Computed values

Crystal  Symmetry  System  Method  Remark  Result
CrRh2  P-62m, no. 189  -  GGA-PBEsol  -  volume per atom 12.8 A^3/atom
CaCuTe3Y  P21/m, no. 11  (010) facet, slab thickness = 8.4 Å  LDA  -  E_vac − E_VBM 5.03 eV
ordered Zn0.25Cd0.25Hg0.5S0.75Se0.25  Pm, no. 6  -  HSE  -  calculated E_gap 1.04 eV
Al2SSe2  I41md, no. 109  point defect P_S, substituted fraction x = 1/6  r²SCAN+rVV10  -  ΔE_sub 2.64 eV
Cl6IrMn  C2, no. 5  2D form, 2 layers thick  HLE17  -  highest spin moment of any atom 4.331 μB
Co2MgO8V2  C2/m, no. 12  point defect Sn_V, substituted fraction x = 1/4  HSE  -  calculated energy gap between occupied and unoccupied states 1.354 eV; net spin magnetic moment per cell 13 μB; highest spin moment of any atom 2.935 μB
Rh3W2Zn  P4/mmm, no. 123  (110) facet, slab thickness = 3.9 Å  HSE  -  electron work function 4.63 eV
GaOTi3  Cmcm, no. 63  (110) facet, slab thickness = 11.8 Å  r²SCAN  -  electron work function 3.57 eV
Co3Ni2O8  C2/m, no. 12  -  GGA-PBEsol  -  volume per atom 9.1 A^3/atom
LaSiZn  P-6m2, no. 187  point defect Ag_Zn, substituted fraction x = 1/8  r²SCAN  -  electronic DOS in a window of about ±0.4 eV centered on the Fermi energy 0.597 states/eV per atom
Ti4FeNi  -  (110) film, about 8 Å thick  HSE  -  electron work function 4.06 eV
D0c AlPt3  -  point defect Pb_Pt (site 1 of 2), substituted fraction x = 1/24  GGA-PBEsol  -  electronic DOS in a window of about ±0.4 eV centered on the Fermi energy 0.432 states/eV per atom
MgRhZn  I4/mmm, no. 139  (001) facet, slab thickness = 13.6 Å  LDA  doubtful: it includes the strain energy of another functional's geometry  surface energy per unit area 1.05 J m⁻²
Ba2SeTe  Pmmn  (010) surface, 13.5 Å film  GGA-PBEsol  -  EA 2.68 eV
BeBr3Cs  R3m, no. 160  point defect Se_Br, substituted fraction x = 1/27  LDA  doubtful: it includes the strain energy of another functional's geometry  ΔE_sub 2.98 eV
GaPdY2  Fm-3m, no. 225  (110) facet, slab thickness = 9.9 Å  r²SCAN+D3(BJ)-ATM  -  electron work function 3.38 eV
MgS5SeZn5  P3m1, no. 156  neutral point defect Se_S (site 5 of 5), 48-atom supercell, referenced to the pure elements  PET-OMat-S (machine-learned potential)  -  defect formation energy 0.24 eV
Y6Bi5Te  C2/m  -  SevenNet-0 (machine-learned potential)  -  lowest ω_opt(Γ) (< 0 if imaginary) 21.64 1/cm
U3Ga5  Cmmm  Ge substituting for Ga (site 2 of 3), 5% Ge  GGA-PBEsol  -  a-axis length 8.046 Å; unit-cell parameter b 9.063 Å; lattice parameter c 3.865 Å; average distance from the dopant site to its 12 nearest neighbors 2.952 Å; volumetric strain based on volume per atom 0.005 %
barium zirconium oxide  R-3c, no. 167  (11-20) facet, slab thickness = 11.8 Å  GGA-PBEsol  -  E_vac − E_VBM 5.98 eV
CIn2La6O  Fm-3m, no. 225  point defect B_C, substituted fraction x = 1/4  GGA-PBEsol  -  electronic DOS in a window of about ±0.4 eV centered on the Fermi energy 0.632 states/eV per atom
AgLaSSrTe2  Cmcm, no. 63  (010) facet, slab thickness = 7.2 Å  r²SCAN+D3(BJ)-ATM  -  calculated direct band gap 1.610 eV
IrPt2Sn4  R-3m, no. 166  (10-11) facet, slab thickness = 10.9 Å  HSEsol  -  calculated E_gap 0.00 eV
ordered In0.6Ga0.4Te0.6Se0.4  I4/mmm, no. 139  -  GGA-PBEsol  -  volume per atom 25.5 A^3/atom